DFT results

Calculations on Rb3Bi7O9Te3 in P63 with r2SCAN meta-GGA yield a bulk modulus B_0 of 20 GPa.

With r2SCAN meta-GGA, we obtain for the (100) surface of Ca4La6IrPd39Al10 in Pmmm a surface energy of 1.3 J/m².